Simulation summary

According to PBEsol (partly with r2SCAN force constants) + T-matrix and Boltzmann transport, Te_As in InAs (defect charge +1, carrier-phonon scattering not included) (remark: the same calculation in r2SCAN missed its lab check on dopants that give free carriers; the defect's scattering is probably a little low; the host's gap nearly or wholly closes in this functional) has a threshold defect concentration (lowering the lattice thermal conductivity at 300 K by 10%) of 2.3e+19 cm⁻³ and a threshold defect concentration (lowering the lattice thermal conductivity at 300 K by 50%) of 4.9e+20 cm⁻³. According to r2SCAN + T-matrix and Boltzmann transport, Si_Al in AlAs (defect charge +1, carrier-phonon scattering not included) (remark: this method missed its lab check on dopants that give free carriers; the defect's scattering is probably a little low) has a threshold defect concentration (lowering the lattice thermal conductivity at 300 K by 10%) of 2.7e+19 cm⁻³ and a threshold defect concentration (lowering the lattice thermal conductivity at 300 K by 50%) of 4.8e+20 cm⁻³. At the HSE06 (partly with r2SCAN force constants) + T-matrix and Boltzmann transport level, Ni_Al in corundum (Al2O3) (q = +1, without phonon-carrier scattering, orientational average) (remark: the same calculation in r2SCAN missed its lab check on dopants that give free carriers; the defect's scattering is probably a little low) shows a threshold defect concentration (lowering the lattice thermal conductivity at 300 K by 10%) of 1.2e+20 cm⁻³. At the r2SCAN + T-matrix and Boltzmann transport level, In_Al in AlN (charge state 0, orientational average) (remark: this method missed its lab check) shows a threshold defect concentration (lowering the lattice thermal conductivity at 300 K by 10%) of 2.5e+18 cm⁻³ and a threshold defect concentration (lowering the lattice thermal conductivity at 300 K by 50%) of 5.7e+19 cm⁻³. According to PBEsol (partly with r2SCAN force constants) + T-matrix and Boltzmann transport, Mg_Si in zincblende Ge0.5Si0.5 (space group F-43m, cubic) (ordered model, q = -2, without phonon-carrier scattering) (remark: the same calculation in r2SCAN missed its lab check on dopants that give free carriers; the change in the bonds probably reaches beyond the atoms calculated; the real, disordered material conducts heat much less well) has a threshold defect concentration (lowering the lattice thermal conductivity at 300 K by 10%) of 1.9e+18 cm⁻³ and a threshold defect concentration (lowering the lattice thermal conductivity at 300 K by 50%) of 4.6e+19 cm⁻³. At the PBEsol (partly with r2SCAN force constants) + T-matrix and Boltzmann transport level, C_Hf in monoclinic HfO2 (q = -4, C relaxed off-site to a vacancy–interstitial-like geometry, no electron–phonon scattering, isotropic average) (remark: the same calculation in r2SCAN missed its lab check on dopants that give free carriers; the defect's scattering is probably a little low; the host's anharmonic force constants fit less well than usual) shows a threshold defect concentration (lowering the lattice thermal conductivity at 300 K by 10%) of 1.5e+19 cm⁻³ and a threshold defect concentration (lowering the lattice thermal conductivity at 300 K by 50%) of 2.1e+20 cm⁻³. At the r2SCAN + T-matrix and Boltzmann transport level, Se_C in 4H-SiC (4H polytype, hexagonal C site, neutral charge state, orientationally averaged) (remark: this method missed its lab check) shows a threshold defect concentration (lowering the lattice thermal conductivity at 300 K by 10%) of 2.3e+18 cm⁻³ and a threshold defect concentration (lowering the lattice thermal conductivity at 300 K by 50%) of 4.9e+19 cm⁻³. At the PBEsol (partly with r2SCAN force constants) + T-matrix and Boltzmann transport level, Zr on B's site in BN (space group F-43m) (charge +1, no free-carrier scattering) (remark: the same calculation in r2SCAN missed its lab check on dopants that give free carriers; the defect's scattering is probably a little low; from a small supercell, whose images affect the defect strongly) shows a threshold defect concentration (lowering the lattice thermal conductivity at 300 K by 10%) of 2.4e+18 cm⁻³ and a threshold defect concentration (lowering the lattice thermal conductivity at 300 K by 50%) of 4e+19 cm⁻³. According to HSE06 (partly with r2SCAN force constants) + T-matrix and Boltzmann transport, S on P's site in zinc-blende AlP (space group F-43m) (charge +1, no free-carrier scattering) (remark: the same calculation in r2SCAN missed its lab check on dopants that give free carriers; the defect's scattering is probably a little low) has a threshold defect concentration (lowering the lattice thermal conductivity at 300 K by 10%) of 1.4e+20 cm⁻³. At the r2SCAN + T-matrix and Boltzmann transport level, Er_Ga in GaN (charge state 0, orientational average) (remark: this method missed its lab check) shows a threshold defect concentration (lowering the lattice thermal conductivity at 300 K by 10%) of 3e+18 cm⁻³ and a threshold defect concentration (lowering the lattice thermal conductivity at 300 K by 50%) of 6e+19 cm⁻³. According to PBEsol (partly with r2SCAN force constants) + T-matrix and Boltzmann transport, oxygen vacancies in monoclinic Ga2O3 (3-fold O site (2 Ga_oct neighbors), q = +2, no phonon-carrier scattering, isotropic average) (remark: the same calculation in r2SCAN missed its lab check on dopants that give free carriers; the defect's scattering is probably a little low; a lower structure may have been missed; this charge state may not be the stable one) has a threshold defect concentration (lowering the lattice thermal conductivity at 300 K by 10%) of 2e+19 cm⁻³ and a threshold defect concentration (lowering the lattice thermal conductivity at 300 K by 50%) of 3.2e+20 cm⁻³. At the PBEsol (partly with r2SCAN force constants) + T-matrix and Boltzmann transport level, W on Ge's site in diamond-cubic Ge (space group Fd-3m) (neutral, 2 unpaired electrons) (remark: the same calculation in r2SCAN missed its lab check; leaves out scattering by the defect's spin or reorientation; from a small supercell, whose images affect the defect strongly; the host's gap nearly or wholly closes in this functional) shows a threshold defect concentration (lowering the lattice thermal conductivity at 300 K by 10%) of 7.4e+18 cm⁻³ and a threshold defect concentration (lowering the lattice thermal conductivity at 300 K by 50%) of 1.6e+20 cm⁻³. According to r2SCAN + T-matrix and Boltzmann transport, H_i in wurtzite BeO (q = -1, without phonon-carrier scattering, orientational average) (remark: this method missed its lab check on dopants that give free carriers; the defect's scattering is probably a little low) has a threshold defect concentration (lowering the lattice thermal conductivity at 300 K by 10%) of 9.4e+18 cm⁻³ and a threshold defect concentration (lowering the lattice thermal conductivity at 300 K by 50%) of 1.2e+20 cm⁻³. At the r2SCAN + T-matrix and Boltzmann transport level, Zr_Zn in ZnInGaO4 (space group R3m, rhombohedral) (ordered cell, q = +2, no phonon-electron scattering, isotropic average) (remark: this method missed its lab check on dopants that give free carriers; the defect's scattering is probably a little low; the real, disordered material conducts heat much less well) shows a threshold defect concentration (lowering the lattice thermal conductivity at 300 K by 10%) of 8.2e+19 cm⁻³. According to PBEsol (partly with r2SCAN force constants) + T-matrix and Boltzmann transport, Na_i in c-BP (defect charge +1, carrier-phonon scattering not included) (remark: the same calculation in r2SCAN missed its lab check on dopants that give free carriers) has a threshold defect concentration (lowering the lattice thermal conductivity at 300 K by 10%) of 6.5e+18 cm⁻³ and a threshold defect concentration (lowering the lattice thermal conductivity at 300 K by 50%) of 9.5e+19 cm⁻³. At the HSE06 (partly with r2SCAN force constants) + T-matrix and Boltzmann transport level, Mn_Mg in MgO (uncharged, 5 unpaired e⁻) (remark: the same calculation in r2SCAN missed its lab check; leaves out scattering by the defect's spin or reorientation) shows a threshold defect concentration (lowering the lattice thermal conductivity at 300 K by 10%) of 5.7e+19 cm⁻³.